## Hf$_2$MnRh intermetallic (space group P4/mmm)
PET-OMat-S (machine-learned potential) results
shear modulus (VRH average): 75.17 GPa
Young's modulus E in the Hill approximation: 196.9 GPa
elastic stiffness c11: 288.3 GPa
elastic stiffness c12: 114.7 GPa
elastic stiffness c13: 108.7 GPa
elastic stiffness c33: 312.3 GPa

## PPbF$_7$ (space group P$\bar{1}$)
rVV10 results
shear modulus (VRH average): 15.98 GPa
Young's modulus E in the Hill approximation: 41.94 GPa
polycrystalline Poisson's ratio ν (Hill average): 0.312

## Mg$_3$Cu$_3$Bi$_4$ intermetallic (space group P$\bar{4}$3m)
PET-OMat-S (machine-learned potential) results
shear modulus (VRH average): 1.81 GPa
Young's modulus E in the Hill approximation: 5.35 GPa
elastic stiffness c11: 45.53 GPa
elastic stiffness c12: 41.08 GPa
elastic stiffness c44: 1.57 GPa
polycrystalline Poisson's ratio ν (Hill average): 0.479

## manganese indium nitride Mn$_2$InN (space group P6$_3$/mmc)
SevenNet-0 (machine-learned potential) results
remark: not the ground state
shear modulus (VRH average): 25.29 GPa
Young's modulus E in the Hill approximation: 68.69 GPa
elastic stiffness c11: 171.4 GPa
elastic stiffness c12: 102.9 GPa
elastic stiffness c13: 42.15 GPa
elastic stiffness c33: 86.35 GPa

## AgLiIn2Te4 (space group Aem2)
PET-OMat-S+D3(BJ) (machine-learned potential) results
shear modulus (VRH average): 8.99 GPa
Young's modulus E in the Hill approximation: 24.64 GPa
highest zone-center phonon frequency of the computed cell: 360.8 cm-1
energy relative to the I$\bar{4}$ ordering: 27.99 meV atom⁻¹
polycrystalline Poisson's ratio ν (Hill average): 0.370
polycrystalline longitudinal sound velocity: 2.837 km/s

## Pd$_4$Ag$_2$Au intermetallic (space group Immm)
SevenNet-0 (machine-learned potential) results
shear modulus (VRH average): 24.37 GPa
Young's modulus E in the Hill approximation: 68.73 GPa
polycrystalline Poisson's ratio ν (Hill average): 0.410
polycrystalline longitudinal sound velocity: 3.649 km/s
transverse sound velocity v$_t$ of the polycrystalline aggregate: 1.425 km/s
Θ$_D$ (elastic): 188.7 K

## B$_5$P$_3$As$_2$ (space group C2)
PET-MAD-S 1.6 (machine-learned potential) results
shear modulus (VRH average): 141.8 GPa
Young's modulus E in the Hill approximation: 325.8 GPa
polycrystalline Poisson's ratio ν (Hill average): 0.149
empirically estimated Vickers hardness: 21.41 GPa
polycrystalline longitudinal sound velocity: 9.307 km/s
transverse sound velocity v$_t$ of the polycrystalline aggregate: 5.979 km/s

## aluminum telluride (Al$_2$Te$_3$) (space group Imm2), on the lattice of Ga2Te3
CHGNet 0.3.0 (machine-learned potential) results
shear modulus (VRH average): 6.42 GPa
Young's modulus E in the Hill approximation: 17.44 GPa
polycrystalline Poisson's ratio ν (Hill average): 0.357
polycrystalline longitudinal sound velocity: 2.514 km/s
transverse sound velocity v$_t$ of the polycrystalline aggregate: 1.184 km/s
Θ$_D$ (elastic): 125.4 K

## BaCd2 (space group P6/mmm)
PET-OMAD-S (machine-learned potential) results
shear modulus (VRH average): 11.73 GPa
Young's modulus E in the Hill approximation: 30.83 GPa
polycrystalline Poisson's ratio ν (Hill average): 0.314
polycrystalline longitudinal sound velocity: 2.580 km/s
transverse sound velocity v$_t$ of the polycrystalline aggregate: 1.344 km/s
Θ$_D$ (elastic): 142.7 K

## magnesium lead tin selenide Mg$_2$PbSnSe$_4$ (space group P2/m)
PET-OMat-S (machine-learned potential) results
shear modulus (VRH average): 27.55 GPa
Young's modulus E in the Hill approximation: 70.68 GPa
polycrystalline Poisson's ratio ν (Hill average): 0.283
polycrystalline longitudinal sound velocity: 3.980 km/s
transverse sound velocity v$_t$ of the polycrystalline aggregate: 2.191 km/s
Θ$_D$ (elastic): 248.8 K

## MgHg2Zn2Se5 (space group R3m)
PBEsol results
shear modulus (VRH average): 17.32 GPa
Young's modulus E in the Hill approximation: 46.94 GPa
elastic stiffness c11: 76.31 GPa
elastic stiffness c12: 42.33 GPa
elastic stiffness c13: 38.90 GPa
elastic stiffness c33: 95.19 GPa

## barium oxide Ba$_4$O$_3$ (space group R$\bar{3}$m)
MACE-MPA-0 (machine-learned potential) results
shear modulus (VRH average): 13.51 GPa
Young's modulus E in the Hill approximation: 35.56 GPa
elastic stiffness c11: 66.80 GPa
elastic stiffness c12: 25.00 GPa
elastic stiffness c13: 14.41 GPa
elastic stiffness c33: 53.12 GPa